Hf2Fe7 (C2/m, no. 12) was studied in r2SCAN, harmonic, where its minimum optical phonon frequency at q = 0 (r2SCAN, imaginary given as negative) equals 103 cm-1, its r2SCAN wavenumber of the highest optical mode at Γ excluding the non-analytical term equals 387 cm-1, its r2SCAN frequency of the softest cell-doubling mode (imaginary shown as negative) equals 58 cm-1, its largest imaginary phonon frequency (r2SCAN, given as negative, 0 if none) equals 0 cm-1, its maximum phonon energy ħω_max (r²SCAN) equals 387 cm-1 and its mean vibrational frequency from the r²SCAN functional equals 193 cm-1.